[DFT-HSE06] O vacancy in amorphous In–Ga–Zn–O with a cation ratio In:Ga:Zn of 4:1:1, E_F at CBM, ½O2 as reference state, 174-atom structure no. 4 (remark: a learned potential made the glass; not checked against measurements; corrected for the glass's own relaxation): formation energy at the most stable site (charge +2) = 0.97 eV
[ωB97M-V//ωB97X-D3(BJ)] the gas-phase ion-pair formation e⁻ + GeFI → GeI⁺ + F⁻ + e⁻ (remark: not checked against measurements): thermochemical threshold energy at 0 K = 9.14 eV
[DFT-PBEsol] B2 nickel monoaluminide (space group No. 221), Fe substituting for Ni (remark: not checked against measurements): isotropic principal value of the elastic dipole (positive if it expands the crystal) = -0.7 eV
[DFT (LDA)] perovskite SrTiO3 with 4 Sr replaced by Ca in a supercell of 8 formula units, one quasi-random cell, (001) film clamped to the lattice of SrVO3, space group Pm, pseudocubic axes a ≤ b (remark: not checked against measurements; the perovskite cell's tilts and polarity may come from its cation order; for one orientation of the dopants): mean bond angle at the anions that join octahedra = 159.7 degrees, largest deviation of a cell angle from 90° = 0.1 degrees
[HSE06//r2SCAN+rVV10] restructured a-Al2O3 with F after adsorption of 3.6 HF molecules per nm², removal of one surface atom as AlF3(g), 1.11 nm² supercell (remark: not checked against measurements; a rebuilt layer, which a real surface needn't reach; an upper bound; one patch of a glass that a learned potential made): removal energy (at the easiest site found, with any ligands taken from the surface) = 3.11 eV
[r2SCAN+rVV10] EtOH adsorbed on a free monolayer of MoS2, with one top S in 16 missing, molecular adsorption, coverage 0.72 nm⁻²: shortest nonbonded distance from adsorbate H to surface S = 2.79 Å
[PBE0-D3(BJ)//ωB97X-D3(BJ)] F-loss channel forming SF5⁻ in DEA to gaseous SF6 (remark: not checked against measurements): thermochemical threshold energy at 0 K = 0.29 eV
[ωB97M-V//ωB97X-D3(BJ)] gaseous TaCl2I⁺, cation of: dichloroiodotantalum: ground-state spin multiplicity = 2